Computed values

Compound	Symmetry	System	Method	Remark	net spin moment [μB per atom]
rhombohedral RuCoO3	R-3	-	DFT-PBEsol	doubtful: the smearing may have much effect on the result	0.19
cubic TiFe4Ir	F-43m	[001] axis strained by +2.4%, remaining dimensions unchanged	vdW-DF-cx	-	1.17
tetragonal Fe2PtNiN	P4/mmm	pressure: 15 GPa	DFT-HSE06	-	1.38
monoclinic FeNb2TeS5	Cm	-	rVV10	-	0.24